Computed values

cyclo[CH2CH2CH2CH2CH] adsorbed on Si-terminated NbSi2(10-12) was studied in r2SCAN+rVV10//rev-vdW-DF2 (remark: the same calculation in rev-vdW-DF2 missed its lab check), where its energy of formation from CH$_4$(g) and H$_2$(g) equals 3.47 eV.